Computed values

| formula | symmetry | case | method | remark | result |
|---|---|---|---|---|---|
| amorphous In-Zn-O with In:Zn = 1:5 | - | O atom (neighbours Zn at 1.94 Å (which has 3 O), Zn at 2.01 Å (4 O), Zn at 2.01 Å (5 O), Zn at 2.04 Å (4 O); 3.33 Å from the defect) at interstitial H (charge -1; as H on metal; nearest metals Zn at 1.7 Å, Zn at 1.7 Å, Zn at 2.6 Å, In at 2.6 Å and In at 3.3 Å) | LAK on r2SCAN geometries | such values missed their lab check; a learned potential made the glass; usually not the lowest form at this charge | ¹⁷O QCC (C_Q) 2.49 MHz; asymmetry parameter η of the electric field gradient tensor 0.54 |
| ligand exchange [Hf(OH)₆]²⁻ + C₇H₆O₃ → [Hf(C₇H₄O₃)(OH)₄]²⁻ + 2 H₂O in water | - | ligand, in any protonation state: salicylate | PBE0-D3(BJ)/SMD//B3LYP-D4 with 12 explicit outer waters | not checked against measurements, and ωB97M-V/SMD's mean absolute error on binding constants is 2.5 log units; a structure keeps a stray imaginary mode | log K value for the reaction at 25 °C 13.6 |
| zinc-blende GaAs | F-43m | Pd on Ga's site, charge 0, spin 3/2, about Td symmetry, nucleus: Pd with 4 As at 2.45 to 2.46 Å, part of the defect and with the most spin | PBEsol on HSE06 geometries | transition-metal guests' couplings missed their lab check; the ground state is unsure; the orbital term is left out, and may be large | isotropic ¹⁰⁵Pd hyperfine coupling a 11.7 MHz; b(¹⁰⁵Pd) [A∥ = a + 2b] 0.00 MHz |
| AlN | - | Hf-for-Al substitution paired with a Zr-for-Al substitution, defect charge +1, electron spin 1/2, point symmetry ~C1 | PBEsol on HSE06 geometries | - | net spin magnetization summed over all Al sites 0.15 electrons; net spin magnetization summed over all Hf sites 0.24 electrons; net spin magnetization summed over all N sites 0.31 electrons; net spin magnetization summed over all Zr sites 0.30 electrons |
| α-Al₂O₃ | No. 167 | Y-for-Al substitution paired with an O vacancy, charge +1, spin 1/2, about C1 symmetry, nucleus: O with 4 Al at 1.91 to 1.98 Å, 4.24 Å from the atom with the most spin | HSE06 | - | ¹⁷O HFC principal value A_ii (lowest in magnitude) -20.0 MHz; ¹⁷O principal hyperfine coupling constant (middle by magnitude) -20.1 MHz; ¹⁷O A-tensor eigenvalue of largest magnitude -32.7 MHz; core contribution to the ¹⁷O Fermi contact term 2.87 MHz |
| [MoO₄]²⁻(aq) + C₆H₆O(aq) ⇌ [MoO₃(C₆H₅O)(OH)]²⁻(aq) | - | ligand, in any protonation state: phenolate | r2SCAN-D4/SMD//B3LYP-D4 with 12 explicit outer waters | not checked against measurements, and ωB97M-V/SMD's mean absolute error on binding constants is 2.5 log units | log K value for the reaction at 25 °C -6.1 |
| gas-phase abstraction Si(CH3)3(N(CH3)2) + NH2 → Si(CH2)(CH3)2(N(CH3)2) + NH3 | - | - | CCSD(T)//ωB97X-D3(BJ) | - | molar reaction enthalpy Δ_rH at T = 298 K -25.5 kJ mol⁻¹ |
| elementary step *WF₆ + *SiH₃ → *WF₅ + *SiH₃F on the W(110) surface | - | - | RPBE//rev-vdW-DF2 | an adsorbed state has a lower form, perhaps behind a barrier; DFT didn't follow the whole path | activation energy relative to the separately adsorbed reactants 0.08 eV |
| amorphous Ga-Zn oxide (Ga:Zn = 1:5) | - | Zn atom (bonded to 4 O; 3.67 Å from the defect) at interstitial H (charge -1; as H on metal; nearest metals Zn at 1.8 Å, Zn at 1.8 Å, Zn at 2.6 Å, Zn at 2.8 Å and Zn at 2.8 Å) | r2SCAN | such values missed their lab check; a learned potential made the glass; usually not the lowest form at this charge | ⁶⁷Zn quadrupolar coupling constant C_Q -18.5 MHz; asymmetry parameter η of the electric field gradient tensor 0.19 |
| monoclinic HfO2(001) on amorphous SiO2 | - | O atom (bonded to 1 Al at 1.81 Å and 2 Hf at 2.16 to 2.33 Å; bonded to the added Al; 1.9 Å into the monoclinic HfO2 from the interface) at an O vacancy with 2 Al in place of 2 Hf beside it (charge 0; 1.3 Å into the monoclinic HfO2 from the interface) in a stack | HSE06 ΔSCF | atoms' shifts narrowly missed their lab check; one small model of the interface | O 1s binding energy shift with respect to the average peak position within the monoclinic HfO₂ without the defect -0.45 eV |
| monoclinic Ga₂O₃ | - | Be-for-Ga substitution paired with a Ge-for-Ga substitution, defect charge 0, Ga site with CN = 4, host d(Ga–O) = 1.84–1.87 Å | r2SCAN | such values missed their lab check | initial-state O 1s BE shift vs. pristine bulk (one atom, 3.1 Å from defect center) 0.72 eV; initial-state O 1s BE shift vs. pristine bulk (one atom, 3.6 Å from defect center) 0.08 eV |
| the reaction CH3CH2I* → CH2CH2I* + H* on Rh(111) precovered with 5.0 I per nm² | - | 1.01 nm² cell | rev-vdW-DF2 | - | length of the breaking C-H bond in the transition state 1.57 Å; rigid-slab imaginary frequency at the first-order saddle point, given as a positive number 841 cm^-1; net Bader charge of the adsorbate at the transition state 0.06 e; ΔE_ZPE‡ for the forward reaction -0.17 eV |
| amorphous SiO2 with 4.1 F per nm² | - | Al atom (bonded to 3 Cl, and to O of the surface) of intact adsorbed AlCl3, coverage 0.69 per nm² | r2SCAN+rVV10 | one small patch, and a learned potential made the glass; the surface is metastable, as it has a lower form | r(Al-Cl) 2.10 Å; length of the Al-O bond to the substrate 1.97 Å; vertical position with respect to the top non-H surface atom prior to adsorption 1.3 Å |
| amorphous In-Ga-O with In:Ga = 3:1 | - | H atom (neighbours In at 1.88 Å (which has 4 O), In at 2.07 Å (5 O); nearest O at 2.60 and 2.75 Å) at an O vacancy holding one H (charge +1; as H on metal; the missing O was bonded to 4 In; nearest metals In at 2.0 Å, In at 2.2 Å, In at 2.4 Å, In at 2.6 Å and In at 3.3 Å) | LAK on r2SCAN geometries | such values missed their lab check, which had only other elements; a learned potential made the glass | C_Q(²H) 0.045 MHz; asymmetry parameter η of the electric field gradient tensor 0.28 |
| otherwise H-covered 3C-SiC(001)-2×1 | - | reaction NH3(g) → NH2* + H* (dissociative adsorption) at the two atoms of one dimer (bare Si and bare Si), 1.52 nm² cell | rev-vdW-DF2//r2SCAN+rVV10 | r2SCAN+rVV10 missed its lab check on barriers | activation energy with respect to the adsorbed reactant 0.79 eV; transition state energy with respect to the isolated reactants -0.80 eV; reverse barrier height E_b,rev 2.35 eV |
| beta-Si3N4 | P63/m | C on Si's site next to Ti on Si's site, in its lowest form at each charge | HSE06 | the supercell may bias an open shell's anisotropy; not checked against measurements | min eig(P_ij), elastic dipole tensor, q = +1, E_F − E_VBM = 0 (positive for expansion) -5.0 eV; intermediate principal value of the elastic dipole tensor (positive = expansive) for charge state +1, Fermi level at the VBM -2.9 eV; P_1 in the +1 charge state for E_F = E_v (elastic dipole principal values ordered P_1 ≥ P_2 ≥ P_3, positive for dilatation of the crystal) 16.4 eV |